DFT results

We ran PBEsol on HSE06 geometries on the oxygen vacancy complexed with a copper dopant on a zinc site in wurtzite zinc oxide (Q = +2, S = 1/2, point group ~Cs) and found that its net spin on all the Cu atoms is 0.52 electrons, its net spin on all the O atoms is 0.42 electrons and its net spin on all the Zn atoms is 0.06 electrons.
We ran HSE06 on a copper interstitial defect in zincblende SiGe (quasi-Td defect in the ordered alloy, charge q = 0, spin state S = 1/2) (remark: probably depends on the cell's size) and found that its net spin on all the Cu atoms is 0.13 electrons, its net spin on all the Ge atoms is 0.31 electrons and its net spin on all the Si atoms is 0.56 electrons.
We ran HSE06 on a copper dopant on a titanium site in anatase titanium dioxide (space group #141) (defect charge -1, total spin 1, point group approx. D2d) and found that its net spin on all the Cu atoms is 1.10 electrons, its net spin on all the O atoms is 0.86 electrons and its net spin on all the Ti atoms is 0.04 electrons.
When a copper dopant on a silicon site in sinoite (disilicon dinitride oxide) (0 charge state, S = 3/2, symmetry close to C1) is calculated with HSE06, the net spin on all the Cu atoms is 0.94 electrons, the net spin on all the N atoms is 1.78 electrons, the net spin on all the O atoms is 0.23 electrons and the net spin on all the Si atoms is 0.05 electrons.
When a copper interstitial defect complexed with a nitrogen dopant on an oxygen site in alpha-quartz silica (space group #154) (Q = +2, S = 1, ~C1) is calculated with HSE06, the net spin on all the Cu atoms is 0.76 electrons, the net spin on all the N atoms is 0.93 electrons, the net spin on all the O atoms is 0.30 electrons and the net spin on all the Si atoms is 0.00 electrons.
When a copper dopant on a hafnium site in HfZrO4 (HZO) (space group #7) (polar orthorhombic phase, alternating Hf/Zr (001) layers, charge state -2, S = 1/2, approximately C1 symmetry) is calculated with PBEsol on HSE06 geometries, the net spin on all the Cu atoms is 0.61 electrons, the net spin on all the Hf atoms is 0.01 electrons, the net spin on all the O atoms is 0.38 electrons and the net spin on all the Zr atoms is 0.01 electrons.